Calculated properties

SmBiW2O9 in Pnma
functional: r²SCAN shifted to the HSE06 gap
n∞: 2.14
high-frequency dielectric constant: 4.57
refractive index n (λ = 589 nm): 2.20
optical anisotropy Δn in the long-wavelength limit: 0.086
birefringence Δn at 589 nm: 0.099
Abbe number: 27

Sr2AgP in R-3m
functional: r²SCAN+rVV10 shifted to the HSE06 gap
n∞: 3.05
high-frequency dielectric constant: 9.29
refractive index n (λ = 589 nm): 4.01
optical anisotropy Δn in the long-wavelength limit: 0.163
birefringence Δn at 589 nm: 0.108
photon energy at which the direct absorption coefficient reaches 1 μm⁻¹: 1.25 eV

MnTiVSe2S2 in Cm, #8
functional: r²SCAN shifted to the HSE06 gap
n∞: 3.71
high-frequency dielectric constant: 13.8
refractive index n (λ = 589 nm): 3.56
optical anisotropy Δn in the long-wavelength limit: 0.469
birefringence Δn at 589 nm: 0.527
photon energy at which the direct absorption coefficient reaches 1 μm⁻¹: 1.06 eV

EuF3 in P-3m1, #164
functional: r²SCAN shifted to the HSE06 gap
n∞: 1.50
high-frequency dielectric constant: 2.24
refractive index n (λ = 589 nm): 1.51
optical anisotropy Δn in the long-wavelength limit: 0.052
birefringence Δn at 589 nm: 0.059
Abbe number: 67
measured: EuF3 (Pnma): refractive index = 1.59 (at 589 nm)